DFT results

Task: estimate the r2SCAN meta-GGA result for a neutral Ir vacancy (site 2 of 3) in V2Ru3Ir3 (Pm) (32-atom cell, from the pure elements).
Answer: formation energy 3.18 eV

Q: What does DFT (PBEsol) give for a neutral S-on-Mn antisite (S_Mn) (6-fold site) in rhombohedral Mn₃S₈Y₃ (R3̄m) (28-atom cell, chemical potentials of the pure elements) (remark: not the ground state)?
A: The formation energy is 3.04 eV.

Task: estimate the LAK result for neutral interstitial Ge (Geᵢ) in tetragonal ordered Ge₀.₁₂₅Si₀.₈₇₅ (P4̄m2) (Ge-rich case, periodic cell with 64 atoms) (remark: doubtful: it includes the strain energy of another functional's geometry).
Answer: formation energy 5.26 eV

Task: estimate the DFT (PBEsol) result for a neutral W-on-Mo antisite (W_Mo) in orthorhombic Ge₃MoSiW (Amm2) (36-atom cell, chemical potentials of the pure elements).
Answer: formation energy 0.59 eV

Task: estimate the r2SCAN meta-GGA result for neutral H in an interstitial position (Hᵢ) in rhombohedral Cu₅Mg (R32) (Mg-rich case, periodic cell with 24 atoms) (remark: doubtful).
Answer: formation energy 0.26 eV

Q: What does r2SCAN+D4 give for neutral H in an interstitial position (Hᵢ) in triclinic Cd₆HgTe₇ (P1) (28-atom cell, chemical potentials of the pure elements)?
A: The formation energy is 1.69 eV.

Task: estimate the vdW-DF-C09 result for neutral interstitial Sb (Sbᵢ) in hexagonal In₃La₁₀Sb₃ (P6̄2m) (32-atom cell, chemical potentials of the pure elements) (remark: doubtful: it includes the strain energy of another functional's geometry).
Answer: formation energy -2.39 eV

Q: What does MACE-MPA-0 (machine-learned potential) give for a neutral Co vacancy in Rh7Co (Fm-3m) (32-atom cell, Rh-rich) (remark: not the ground state)?
A: The formation energy is 1.76 eV.

Q: What does HSE06 hybrid DFT give for a neutral vacant Au site (Vac_Au) in trigonal AuGa₃Sc₂ (P3m1) (36-atom cell, chemical potentials of the pure elements) (remark: doubtful: it includes the strain energy of another functional's geometry)?
A: The formation energy is 2.63 eV.

Task: estimate the r2SCAN meta-GGA result for a neutral vacant Al site (Vac_Al) (site 1 of 6) in monoclinic ordered Ba₀.₂₅Ca₀.₇₅Al₂ (Cm) (36-atom cell, chemical potentials of the pure elements).
Answer: formation energy 0.88 eV

Q: What does r2SCAN meta-GGA give for a neutral N-on-C antisite (N_C) (site 1 of 2) in orthorhombic C₄NZr₅ (Immm) (30-atom cell, chemical potentials of the pure elements)?
A: The formation energy is -1.96 eV.

Task: estimate the HSE06 hybrid DFT result for a neutral vacant W site (Vac_W) (next to 3 S and 3 Te) in trigonal MoSTe₃W (P3m1) (48-atom cell, chemical potentials of the pure elements) (remark: doubtful: it includes the strain energy of another functional's geometry).
Answer: formation energy 3.54 eV

Q: What does r2SCAN+SOC give for a neutral As vacancy (next to 4 Pd, 2 Ti and 2 Zr) in HfZrTiPd4As4 (P1) (33-atom cell, from the pure elements) (remark: doubtful: it includes the strain energy of another functional's geometry)?
A: The formation energy is 3.06 eV.

Task: estimate the r2SCAN+D4 result for a neutral vacant Fr site (Vac_Fr) in monoclinic Ag₂CuFrSe₂ (C2/m) (24-atom cell, chemical potentials of the pure elements).
Answer: formation energy 3.71 eV

Task: estimate the vdW-DF2 result for neutral H in an interstitial position (Hᵢ) in orthorhombic CdTe₃Zn₂ (Cmc2₁) (36-atom cell, chemical potentials of the pure elements) (remark: doubtful: it includes the strain energy of another functional's geometry).
Answer: formation energy 2.26 eV

Q: What does r2SCAN meta-GGA give for a neutral Ta-on-Si antisite (site 1 of 2) in ScSi2TaO8 (I-4) (24-atom cell, from the pure elements) (remark: doubtful)?
A: The formation energy is 1.68 eV.

Task: estimate the DFT-LDA result for a neutral vacant Se site (Vac_Se) (next to 2 Cd and 2 Zn) in monoclinic Cd₂HgSe₆Zn₃ (Cm) (36-atom cell, chemical potentials of the pure elements) (remark: doubtful: it includes the strain energy of another functional's geometry).
Answer: formation energy 2.88 eV

Q: What does r2SCAN meta-GGA give for a neutral vacant In site (Vac_In) (site 3 of 4) in monoclinic Al₃AsIn₄Sb₆ (Cm) (42-atom cell, chemical potentials of the pure elements) (remark: doubtful: it includes the strain energy of another functional's geometry)?
A: The formation energy is 2.65 eV.

Q: What does HSE06 hybrid DFT give for a neutral vacant Bi site (Vac_Bi) (11-fold site) in orthorhombic Bi₃Mg₈Pt₂ (Cmmm) (26-atom cell, chemical potentials of the pure elements) (remark: doubtful: it includes the strain energy of another functional's geometry)?
A: The formation energy is 1.06 eV.

Task: estimate the SevenNet-0 (machine-learned potential) result for a neutral vacant O site (Vac_O) (3-fold site) in monoclinic La₂O₆PdSc (C2/m) (30-atom cell, chemical potentials of the pure elements).
Answer: formation energy 2.18 eV

Task: estimate the MACE-MPA-0 (machine-learned potential) result for a neutral U vacancy in UPdGa (P31m) (27-atom cell, from the pure elements).
Answer: formation energy 1.62 eV

Q: What does BEEF-vdW give for a neutral Hf vacancy in Hf2V3Co (R-3m) (24-atom cell, from the pure elements) (remark: doubtful: it includes the strain energy of another functional's geometry)?
A: The formation energy is 4.59 eV.

Q: What does r2SCAN+D3(BJ) give for a neutral vacant Au site (Vac_Au) (next to 1 Au and 11 Cu) in orthorhombic Au₃Cu₁₃ (Amm2) (Au-rich case, periodic cell with 32 atoms)?
A: The formation energy is 1.61 eV.

Task: estimate the DFT (PBEsol) result for a neutral Fe-on-Ge antisite in Fe6CoGe (P4/mmm) (32-atom cell, from the pure elements).
Answer: formation energy 0.36 eV

Q: What does DFT-LDA give for a neutral vacant O site (Vac_O) (site 1 of 3) in orthorhombic Hf₂O₆PbSr (Imm2) (30-atom cell, chemical potentials of the pure elements)?
A: The formation energy is 6.68 eV.

Task: estimate the PBEsol+D3(BJ) result for neutral interstitial O (Oᵢ) in stishovite (O₂Si) (O-rich case, periodic cell with 24 atoms) (remark: doubtful: it includes the strain energy of another functional's geometry).
Answer: formation energy 5.31 eV

Q: What does HSE06 hybrid DFT give for a neutral Pd-on-Bi antisite (Pd_Bi) in orthorhombic BiCaPd₃ (Imma) (30-atom cell, chemical potentials of the pure elements) (remark: doubtful: it includes the strain energy of another functional's geometry)?
A: The formation energy is 0.84 eV.

Q: What does optPBE-vdW give for a neutral Cs vacancy in CsHg2InTe4 (I222) (32-atom cell, from the pure elements) (remark: doubtful: it includes the strain energy of another functional's geometry)?
A: The formation energy is 3.86 eV.

Task: estimate the HSE06 hybrid DFT result for a neutral At interstitial in SrRhO6At (P312) (27-atom cell, from the pure elements) (remark: doubtful: it includes the strain energy of another functional's geometry).
Answer: formation energy 5.31 eV

Task: estimate the r2SCAN meta-GGA result for a neutral vacant Hf site (Vac_Hf) in tetragonal Cu₂Ge₄HfTi (P4mm) (32-atom cell, chemical potentials of the pure elements).
Answer: formation energy 3.57 eV

Q: What does r2SCAN meta-GGA give for a neutral vacant La site (Vac_La) (12-fold site) in tetragonal Ge₂La₂Pd₅ (P4/mmm) (36-atom cell, chemical potentials of the pure elements)?
A: The formation energy is 4.21 eV.

Task: estimate the r2SCAN+SOC result for a neutral Zr-on-Rh antisite (Zr_Rh) (site 3 of 3) in tetragonal La₂Rh₄Sb₃Zr (P4̄m2) (30-atom cell, chemical potentials of the pure elements) (remark: doubtful: it includes the strain energy of another functional's geometry).
Answer: formation energy 3.37 eV